DFT results

(110)-oriented NiPdV surface [Imm2], 8.6 Å film | DFT (PBE) | surface formation energy 1.96 J m⁻²
(110)-oriented zincblende BiGa surface, 11.2 Å film | DFT (PBEsol) | surface formation energy 0.43 J m⁻²